Calculated properties

1. Cu4S3 (P-3m1), no spin: r²SCAN volume 18 Å3/atom
2. MgRh5In4 (C2/m): r²SCAN volume 16 Å3/atom
3. BaY2AcSbTe3 (P4/mmm): r2SCAN+rVV10 volume 35 Å3/atom
4. BeGaAl2GeN5 (Cmc21): r²SCAN volume 10 Å3/atom